When a beryllium-on-hafnium substitution in tetragonal hafnium(IV) silicate (HfSiO4) (space group I4_1/amd, tetragonal) is calculated with DD-RSH-CAM (remark: a charge may not be stable), the PL band width W(300 K) for electron capture by the -1 state is 0.91 eV. We ran r²SCAN ΔSCF on r²SCAN+rVV10 geometries on an In atom (in C2H6In; bonded to 2 C, and to 2 N of the surface) of the adsorbed product of the step N-H* + InMe3 → N-InMe2* + CH4 on silicon (100) surface (2×1) whose dimers each carry one hydrogen atom and one NH2 group, with all the groups on the same side of the row (0.85 nm⁻² coverage) (remark: not checked against measurements; the product may have lower forms) and found that its core-level shift (CLS) of In 3d5/2 relative to indium coordinated by 3 C in a free trimethylindium molecule is -2.06 eV, its ΔEIS(In 3d5/2) relative to In bonded to 3 C in gaseous InMe3 is -0.53 eV and its ΔEFS, final-state In 3d5/2 shift relative to In with 3 C neighbours in free In(CH3)3 is -1.53 eV. When the gas-phase dissociation ScCl2(OiPr) → ScCl2 + OiPr is calculated with CCSD(T)//ωB97X-D3(BJ) (remark: not checked against measurements), the BDE at 0 K is 5.63 eV. We ran rev-vdW-DF2 on the band of the W-O stretch of O bonded to Mo and W (mixed with the Mo-O stretch of O bonded to Mo and W; one mode per cell) at the reacting site after the step MoOCl4 → MoOCl3* + Cl* on W(110) (clean) (cell area 1.1 nm²) (remark: not checked against measurements; the product may have lower forms) and found that its surface-normal component of the infrared intensity per cell is 6.4 km/mol. When one triplet O2 molecule in amorphous SiO_x (x = 1.75) in a supercell of composition Si40O70 (solute at rest in its lowest-energy site in one amorphous cell, centred 3.11 Å from the nearest atom of the solute-free host, minimum solute–host separation r(O–O) = 3.08 Å) is calculated with r²SCAN+rVV10 (remark: the glass is a bond-switching model; the search can miss sites where the gas takes an electron or reacts), the net molecular charge (Bader) is -0.02 e, the molecular spin population as a fraction of that of the isolated molecule is 0.99, the guest molecule bond length is 1.225 Å, the maximum host-atom displacement is 0.05 Å and the host strain energy is 0.00 eV. When one impact of a neutral 25 eV Ar atom on α-cristobalite SiO2(101) with 4.9 single silanols per nm² (incident along the normal, aimed at a point 0.1 Å from the highest Si atom, on a line that passes 0.87 Å from O at the top and 1.68 Å from H 0.1 Å above the top, slab at 0 K) is calculated with r²SCAN molecular dynamics (remark: one trajectory, not a mean), the maximum depth d_max of Ar below the topmost host atom (negative above it) is 0.14 Å, the distance of closest approach between the projectile and any H atom is 2.17 Å, the distance of closest approach between the projectile and any O atom is 1.72 Å and the distance of closest approach between the projectile and any Si atom is 1.91 Å. When Co on La's site in hexagonal La2O3 (space group P-3m1) (net spin 4 μB at charge 0 and 3 μB at charge -1) is calculated with HSE06 (remark: such energies were too low in their lab check), the vertical emission energy for radiative capture of an electron by the defect in charge state 0 is 1.87 eV and the vertical absorption energy for exciting an electron from the defect at charge -1 to the conduction band is 4.43 eV. We ran CCSD(T) with measured sublimation enthalpies on the reaction Ir(hfac)(CO)2(g) + 7/4 O2(g) → Ir(s) + CF3CHO(g) + 3/2 CF2O(g) + 3/2 CO2(g) + 2 CO(g) (hfac: hexafluoroacetylacetonate) and found that its reaction enthalpy ΔH at T = 298 K is -6.15 eV. When a chlorine-on-oxygen substitution next to a carbon-on-oxygen substitution in monoclinic zirconium oxide (space group P2_1/c, monoclinic) (charge -2, spin 1/2, on the O site with 4 Zr at a mean 2.21 Å and the O site with 3 Zr at a mean 2.09 Å, about C1 symmetry, nucleus: O with 4 Zr at 2.15 to 2.28 Å, 3.75 Å from the atom with the most spin) is calculated with HSE06, the isotropic hyperfine parameter a for ¹⁷O is -0.69 MHz, the axial component of the ¹⁷O hyperfine tensor, (A∥ − A_iso)/2 is -2.44 MHz, the local spin population from Voronoi analysis is 0.024 electrons and the site-projected net spin of p character (PAW sphere) is 0.008 electrons. We ran r²SCAN on r²SCAN+rVV10 geometries on a C atom (in C3H7O; bonded to 3 H and C; one of 2 alike) of reacted iPrOH (split into C3H7O (on Ta) and H (on Ta)) on bare θ-TaN(0001), ending in Ta (coverage 1.12 per nm²) (remark: the surface is metastable, as it has a lower form; other products may be lower) and found that its atoms-in-molecules (AIM) charge on C in the ground state is -0.05 e, its Bader charge on C in the core-hole state, including the charge of the hole is -1.17 e and its adsorbate's uptake of Bader electrons in response to core ionisation (overstates the charge transfer) is 0.35. When a Si atom (in a molecule with no bond to the surface; bonded to N and 3 C) of intact adsorbed trimethyl(pyrrolidino)silane on hydroxyl-terminated α-Al2O3(0001) at a bridging OH coverage of 15.3 nm⁻² (0.73 nm⁻² coverage) is calculated with r²SCAN ΔSCF on r²SCAN+rVV10 geometries (remark: its lab check passed, but had no case like this), the Si 2p3/2 BE (vs. E_vac of the adsorbate-free surface, one-point calibration to experiment) is 105.08 eV. We ran one-shot HSE06 on r²SCAN+rVV10 orbitals and geometries on a free-standing (101) slab of polar orthorhombic (Pca21) HfO2 with 8 cation layers (bulk P along [001], H2O surface density of 5 per 36 Å² on each of the two faces) (remark: not checked against measurements; includes the effect of the field from its faces' net charge) and found that its surface excess energy per unit area relative to the parent crystal and gaseous H2O at 0 K, averaged over both sides is -0.427 J/m² and its energy above the monoclinic bulk (space group P21/c), with H2O referenced to the free molecule at 0 K is -49.3 meV per cation.